DFT results

According to PBE+D3(BJ), a neutral Ga-on-S antisite in Ga4TeSe2S (space group P3m1) (32-atom cell, from the pure elements) (remark: doubtful) has a defect formation enthalpy ΔHf of 2.78 eV. According to DFT-LDA, a neutral Mg vacancy in spinel MgRh2O4 (28-atom cell, from the pure elements) (remark: doubtful: it includes the strain energy of another functional's geometry) has a defect formation enthalpy ΔHf of 4.95 eV. According to MACE-MPA-0 (machine-learned potential), a neutral Nb vacancy in triclinic Ti2NbN3 (space group P-1) (24-atom cell, from the pure elements) has a defect formation enthalpy ΔHf of 1.74 eV. According to rVV10, a neutral O vacancy (site 1 of 6) in monoclinic ordered W0.5Mo0.5O3 (space group Pm) (32-atom cell, from the pure elements) has a defect formation enthalpy ΔHf of 2.91 eV. At the DFT-LDA level, a neutral In vacancy (site 2 of 2) in In2Al5AsSb6 (space group P1) (28-atom cell, from the pure elements) (remark: doubtful: it includes the strain energy of another functional's geometry) shows a defect formation enthalpy ΔHf of 2.69 eV. At the PBE+D3 level, a neutral As vacancy (site 2 of 5) in trigonal Ga3Al3As5Sb (space group P3m1) (36-atom cell, from the pure elements) (remark: doubtful: it includes the strain energy of another functional's geometry) shows a defect formation enthalpy ΔHf of 4.07 eV. According to PET-MAD-S 1.6 (machine-learned potential), a neutral Pt antisite on the Zn site in L12 Pt3Zn (space group Pm-3m) (32-atom cell, Pt-rich) has a defect formation enthalpy ΔHf of -0.06 eV. At the GGA-PBE level, a neutral Ti vacancy in monoclinic ordered Hf0.5Ti0.5Si2 (space group P2/c) (24-atom cell, from the pure elements) shows a defect formation enthalpy ΔHf of 3.99 eV. At the PET-OMat-S (machine-learned potential) level, a neutral N vacancy (site 1 of 4) in GaAl3N4 (space group Pmc21) (32-atom cell, from the pure elements) shows a defect formation enthalpy ΔHf of 4.19 eV. At the GGA-PBE level, a neutral P antisite on the Al site (next to 4 P) in trigonal Al3P2As (space group P3m1) (24-atom cell, from the pure elements) shows a defect formation enthalpy ΔHf of 2.78 eV. At the r2SCAN+D3(BJ) level, a neutral Se vacancy (next to 2 Sn and 1 Ti) in TiSnSe2Te2 (space group Pm) (24-atom cell, from the pure elements) shows a defect formation enthalpy ΔHf of 1.47 eV. At the r²SCAN level, neutral H in an interstitial position in monoclinic MnRhP4 (space group P2/m) (24-atom cell, from the pure elements) (remark: doubtful: it includes the strain energy of another functional's geometry) shows a defect formation enthalpy ΔHf of 0.76 eV.